Formula & Symmetry & Functional & Result \\
\hline
La2Fe2SiGe3 & Cm & GGA-PBEsol & density of states within about 0.4 eV of the Fermi energy 0.600 states/eV per atom; ΔE relative to the Pm configuration 31.27 meV atom⁻¹ \\
Ni$_2$UB$_2$C & I4/mmm, #139 & GGA-PBEsol & length of lattice vector a 3.446 Å; c 10.46 Å; mass density 10.40 g/cm3; average nearest-neighbour interatomic distance 1.843 Å; minimum first-shell coordination distance d$_{min}$ of Ni 2.048 Å; distance from nickel to the furthest atom in its first coordination sphere 2.048 Å \\